r2SCAN+rVV10 gives WF6 adsorbate on the (110) face of fluorinated rutile SnO2, 4.7 terminal F/nm² and 4.7 bridging F/nm² (0.78 intact molecules per nm²) a substrate deformation energy E_def,sub of 0.01 eV, an E_def(adsorbate) of 0.01 eV, an interaction energy between the deformed adsorbate and the deformed surface of -0.42 eV and a nonlocal dispersion contribution to the adsorption energy of -0.26 eV.

transition-state theory on r2SCAN+rVV10 predicts that tetrakis(dimethylamido)hafnium adsorbed on a full inhibitor layer of benzotriazole (bound by benzotriazole → C6H5N3*; 2.0 per nm²), less one molecule per cell, on clean W(110) (A = 1.48 nm² per cell) (remark: not checked against measurements; with estimated vibrations) has an Arrhenius activation energy for molecular desorption (250 °C) of 2.52 eV, a log10 of the pre-exponential factor for molecular desorption in s⁻¹ at 250 °C of 23.7, a common logarithm of k_des in s⁻¹ for the molecularly adsorbed species leaving intact at 150 °C of -6.3, a common logarithm of k_des in s⁻¹ for the molecularly adsorbed species leaving intact at 250 °C of -0.6 and a common logarithm of k_des in s⁻¹ for the molecularly adsorbed species leaving intact at 350 °C of 3.3.

transition-state theory on RPBE with PBEsol's prefactor gives the Mo monomer at an A step (square microfacet) on Ru(0001) (remark: the same calculation in r2SCAN+rVV10 missed its lab check on barriers) a k_hop,down per path (T = 25 °C) of 5.5e-05 s⁻¹, a k_hop,down per path (T = 100 °C) of 0.12 s⁻¹, a k_hop,down per path (T = 250 °C) of 800 s⁻¹ and a k_hop,down per path (T = 400 °C) of 110000 s⁻¹.

HSE06+rVV10 on r2SCAN+rVV10 geometries gives one Hf atom on free-standing monolayer h-BN with a single N vacancy (where it lands from above, in a periodic sheet of 71 atoms) a HOMO energy relative to the vacuum level on the atom's side of -4.25 eV and an E_LUMO vs. vacuum level on the side with the atom of -2.77 eV.

RPBE//rev-vdW-DF2 predicts that the reaction Co(acac)* + O* → Co* + CH3C(O)2CHC(CH3)O* on Co(0001) (acac: acetylacetonate) (remark: only an estimate, as no saddle converged) has a ΔE‡ from the separately adsorbed reactants of 1.38 eV.

HSE06 on r2SCAN geometries predicts that an O atom (bonded to 4 Zn at 1.90 to 1.97 Å) in amorphous In-Ga-Zn-O (In:Ga:Zn = 1:1:2) (quenched structure 3, no defects) (remark: such values missed their lab check; a learned potential made the glass) has a ¹⁷O NMR quadrupolar coupling parameter C_Q of -2.62 MHz.

r2SCAN+rVV10 gives the monoclinic P21/c phase of ZrO2 with 1.56% uncompensated vacancies on the O sublattice (Zr32O63 periodic cell, no epitaxial constraint, relaxed lattice) (remark: not checked against measurements) a total energy difference with respect to the polar Pca2_1 polymorph of -28.4 meV per formula unit.

r2SCAN+rVV10 predicts that tetragonal Hf0.5Zr0.5O2:La,Ta (P42/nmc, 6.25% La and 6.25% Ta relative to all cations) (epitaxially strained to the (001) plane of the polar phase at 0% biaxial strain, in its own lowest-energy orientation, single Hf14Zr14La2Ta2O64 SQS) (remark: the tetragonal cell is distorted, and is tetragonal only on average) has a ρ of 8.260 g/cc and an ω_eff of the polar phonons of 183 1/cm.

PBE0-D3(BJ)//ωB97X-D3(BJ) predicts that an intermediate of the gas-phase reaction Hf(N(CH3)2)3Cp + cyclo[OSiH2OSiH2] → Hf(OSiH2OSiH2N(CH3)2)(N(CH3)2)2Cp (singlet, with both the old and the new bonds; second reactant: a molecular model of a siloxane ring of two Si; surface modeled: silica) (remark: not checked against measurements) has an enthalpy relative to the separated reactants at 298 K of -115.8 kJ/mol.

HSE gives the complex formed by a Hf vacancy defect and an O vacancy defect in monoclinic HfO2 in P2_1/c, monoclinic (ground-state structure at each charge state q) (remark: the supercell may bias an open shell's anisotropy; a doubtful electronic state; not checked against measurements) a ΔEf (q = -3, EF = E_VBM) at a hydrostatic volume change ΔV/V0 = -1.5% of 149 meV, a ΔEf (q = -3, EF = E_VBM) at a hydrostatic volume change ΔV/V0 = +1.5% of -110 meV, a formation enthalpy change of the defect in charge state -3 with -2% equibiaxial strain in the (001) plane, Fermi energy at the valence-band edge of 282 meV, a formation enthalpy change of the defect in charge state -3 with +2% equibiaxial strain in the (001) plane, Fermi energy at the valence-band edge of -330 meV, a change in defect formation energy at -1% strain under uniaxial stress along [100], charge state -3, Fermi level at the VBM of 151 meV and a change in defect formation energy at +1% strain under uniaxial stress along [100], charge state -3, Fermi level at the VBM of -159 meV.

transition-state theory on rev-vdW-DF2//r2SCAN+rVV10 predicts that the reaction MoO2Br2 → MoO2Br* + Br* at a full inhibitor layer of (dimethylamino)trimethylsilane (bound by SiMe3(NMe2) → SiC5H14N* + ½ H2; 2.0 per nm²), less one molecule per cell, on clean Mo(110) (in-plane cell area 1.54 nm², pressure of the gas 10 Pa) (remark: not checked against measurements; an upper limit; with estimated vibrations) has a log10 γ (γ = reaction probability per collision) at 400 °C of 0.0.

CCSD(T)//PBE0-D3(BJ) predicts that the gas-phase reaction SbMe2(NEtMe) → SbMe2 + NEtMe (remark: not checked against measurements) has a BDE_298 of 224.9 kJ/mol.

r2SCAN+SOC predicts that rock salt ZrN (remark: not checked against measurements) has a square of the Drude plasma energy, (ħω_p)² of 78.8 eV².

rev-vdW-DF2//r2SCAN+rVV10 gives the reaction C2H5O* + H2O → EtOH + OH* at a full inhibitor layer of ethanol (bound by EtOH + OH* → C2H5O* + H2O; 4.1 per nm²) on amorphous TiO2 film surface with an areal OH density of 4.1/nm² (A = 1.46 nm² per cell) (remark: r2SCAN+rVV10 missed its lab check on layers' densities and losses; one patch of a glass that a learned potential made) a ΔE‡ (from the adsorbed state) of 0.78 eV, a transition-state energy relative to the separated reactants of 0.07 eV, a ΔE_rxn (separated reactants → adsorbed products) of -0.21 eV, a reaction energy including product desorption, relative to the separated reactants of 0.36 eV and a ΔE_des (gaseous product) of 0.58 eV.

DD-RSH-CAM gives Y on In's site in InAl7N8 in Cm (an ordered alloy) a zero-phonon line energy E_ZPL for capture of an electron by the defect with charge +1 of 4.38 eV, a Franck-Condon shift dFC for capture of an electron by a center of charge +1 of 0.83 eV, an average phonon energy for electron capture in charge state +1 of 70 meV, a lower bound to the Huang-Rhys S factor for electron capture at a centre in charge state +1 of 11.7, a classical barrier height Eb for radiationless electron capture at defect charge +1 of 3.83 eV and a PL peak position for radiative electron capture by the +1 charge state of 3.56 eV.

r2SCAN+rVV10 predicts that an Ag self-adatom on Ag(100) has a nearest-neighbor Ag distance at the lowest-energy site of 2.73 Å, a perpendicular height over the clean surface's highest atom, in the most favorable site of 1.76 Å, a net atomic charge from Bader analysis at the most stable site of -0.01 e and an absolute Hirshfeld spin moment of the adatom at its most stable site of 0.00 μB.

scalar-relativistic r2SCAN predicts that a pair of neutral P and Sb atoms in vacuum (lowest-energy state found, classical scattering from the repulsive branch, Sb incident on P at rest, as a function of laboratory energy) (remark: not checked against measurements; the basis may hold a barely bound electron too tightly) has a nuclear contribution to the stopping cross section at 14793 eV of 2940 eV Å².

LAK predicts that ζ′-Au5Sn (r2SCAN-relaxed structure) has a G/A (ballistic) across (0001) of 0.496 ×10¹⁵ S/m², a G/A (ballistic) across (10-10) of 0.662 ×10¹⁵ S/m², a G/A (ballistic) across (11-20) of 0.656 ×10¹⁵ S/m² and a G/A (ballistic) across (10-11) of 0.640 ×10¹⁵ S/m².

r2SCAN with half a core hole gives the O atom (of those within 4 Å) whose 1s level changes most at an O vacancy (charge 0) in glassy InGaZnO4 (remark: such values missed their lab check; a learned potential made the glass; some sites may ionize in a larger cell; some sites include a lasting rearrangement of the glass) an O K-edge absorption onset shift relative to the same atom without the defect, maximum over 64 sites of 0.44 eV, a spread (1 s.d.) of the X-ray absorption onset shift at the oxygen K edge among 64 sites of 0.39 eV, a chemical shift of the O K-edge NEXAFS onset from the same atom's defect-free value, mean across the 3 sites with 2 Ga and 1 Zn in the first coordination shell of -0.31 eV, a chemical shift of the O K-edge NEXAFS onset from the same atom's defect-free value, mean across the 6 sites with 1 Ga and 2 Zn in the first coordination shell of -0.29 eV, a chemical shift of the O K-edge NEXAFS onset from the same atom's defect-free value, mean across the 6 sites with 2 In and 1 Ga in the first coordination shell of -0.30 eV and a shift of the onset of the O K-edge absorption (relative to the same atom without the defect, mean over the 8 sites where it's bonded to 2 In, 1 Ga and 1 Zn) of -0.36 eV.

RPBE on r2SCAN geometries gives an B atom dissolved interstitially in amorphous TiN (starting positions at the largest voids, after relaxation, mean over sites) (remark: not checked against measurements; a learned potential made the glass) a formation energy in the B-rich limit (bulk B reference) of 0.48 eV.

r²SCAN predicts that the complex formed by Si-site Ge and an interstitial H atom in α-quartz SiO2 in P3_221, trigonal (defect charge of -1) has a QTAIM charge of a single Si atom 3.3 Å away from the defect centre of 3.24 e, a ⟨q_Bader⟩ over 2 O atoms at 3.5 Å from the defect centre of -1.63 e, a QTAIM charge of a single O atom 3.7 Å away from the defect centre of -1.64 e, a QTAIM charge of a single O atom 3.8 Å away from the defect centre of -1.64 e, a QTAIM charge of a single O atom 4.2 Å away from the defect centre of -1.65 e and a QTAIM charge of a single O atom 4.3 Å away from the defect centre of -1.63 e.

HSE predicts that Zr-site Au in monoclinic ZrO2 (ground-state structure at each charge state q) (remark: not checked against measurements) has a minimum eigenvalue of the elastic dipole tensor P(q = +1), electron chemical potential at the VBM (positive for a defect that expands the host) of -10.1 eV, an elastic dipole tensor, middle principal component, q = +1, EF at VBM, positive if the defect expands the lattice of 0.7 eV and an elastic dipole tensor, max. principal value (q = +1, EF at VBM, > 0 for expansion) of 7.9 eV.

scalar-relativistic Hartree-Fock predicts that a pair of neutral V and Pd atoms in vacuum (lowest-energy state found, separate α and β spatial orbitals) (remark: unlike r2SCAN's) has a number of unpaired electrons (nα − nβ) at r = 0.5 Å of 3 and a number of unpaired electrons (nα − nβ) at r = 0.6 Å of 5.

r2SCAN+rVV10//rev-vdW-DF2 predicts that CNC(CH3)NCHO* → CHNC(CH3)NC* + O* on Ir(111) (remark: not checked against measurements) has a surface reaction energy ΔE, each adsorbate in its own cell of 0.20 eV.